Simulation summary

ωB97M-V//ωB97X-D3(BJ) gives the gas-phase reaction Si(CH3)4 + CH3SH → Si(CH3)3(SCH3) + CH4 an Eckart κ(T) for the highest transition state at T = 100 °C of 1.7, an Eckart κ(T) for the highest transition state at T = 200 °C of 1.4, an Eckart κ(T) for the highest transition state at T = 300 °C of 1.2 and an Eckart κ(T) for the highest transition state at T = 400 °C of 1.2.
ωB97M-V//ωB97X-D3(BJ) gives the gas-phase silylation SnCl2 + Si2Cl6 → Sn(SiCl3)Cl + SiCl4 an Eckart κ(T) for the highest transition state at T = 100 °C of 1, an Eckart κ(T) for the highest transition state at T = 200 °C of 1, an Eckart κ(T) for the highest transition state at T = 300 °C of 1 and an Eckart κ(T) for the highest transition state at T = 400 °C of 1.
ωB97M-V//ωB97X-D3(BJ) predicts that the gas-phase abstraction Cu(hfac)(vtms) + H → Cu(Si(CH2)(CH3)2(CHCH2))(hfac) + H2 (hfac: hexafluoroacetylacetonate, vtms: vinyltrimethylsilane, SiC5H12) has an Eckart κ(T) for the highest transition state at T = 100 °C of 4.4, an Eckart κ(T) for the highest transition state at T = 200 °C of 2.4, an Eckart κ(T) for the highest transition state at T = 300 °C of 1.8 and an Eckart κ(T) for the highest transition state at T = 400 °C of 1.6.
ωB97M-V//ωB97X-D3(BJ) gives the gas-phase reaction AlCl2F + HCl → AlCl3 + HF an Eckart κ(T) for the highest transition state at T = 100 °C of 1, an Eckart κ(T) for the highest transition state at T = 200 °C of 1, an Eckart κ(T) for the highest transition state at T = 300 °C of 1 and an Eckart κ(T) for the highest transition state at T = 400 °C of 1.
ωB97M-V//ωB97X-D3(BJ) predicts that the gas-phase protolysis Ru(Me-amd)2(CO)2 + CH3CH(CH3)OH → Ru(CH3CH(CH3)O)(Me-amd)(CO)2 + HMe-amd (HMe-amd: N,N'-dimethylacetamidine, Me-amd: N,N'-dimethylacetamidinate) has an Eckart κ(T) for the highest transition state at T = 100 °C of 1, an Eckart κ(T) for the highest transition state at T = 200 °C of 1, an Eckart κ(T) for the highest transition state at T = 300 °C of 1 and an Eckart κ(T) for the highest transition state at T = 400 °C of 1.
ωB97M-V//ωB97X-D3(BJ) gives MoO2Br2 + HBr → MoO(OH)Br3 (addition, gas phase) an Eckart κ(T) for the highest transition state at T = 100 °C of 2, an Eckart κ(T) for the highest transition state at T = 200 °C of 1.5, an Eckart κ(T) for the highest transition state at T = 300 °C of 1.3 and an Eckart κ(T) for the highest transition state at T = 400 °C of 1.2.
ωB97M-V//ωB97X-D3(BJ) predicts that the homogeneous gas reaction AlF3 + SiHCl → Al(SiHClF)F2 (bond insertion) has an Eckart κ(T) for the highest transition state at T = 100 °C of 1, an Eckart κ(T) for the highest transition state at T = 200 °C of 1, an Eckart κ(T) for the highest transition state at T = 300 °C of 1 and an Eckart κ(T) for the highest transition state at T = 400 °C of 1.
ωB97M-V//ωB97X-D3(BJ) predicts that the gas-phase ligand substitution of Ir(CH2CHCH2)(CO)3 with SiH3N(CH3)2, giving Ir(N(CH3)2)(CO)3 and releasing SiH3CH2CHCH2 has an Eckart κ(T) for the highest transition state at T = 100 °C of 1, an Eckart κ(T) for the highest transition state at T = 200 °C of 1, an Eckart κ(T) for the highest transition state at T = 300 °C of 1 and an Eckart κ(T) for the highest transition state at T = 400 °C of 1.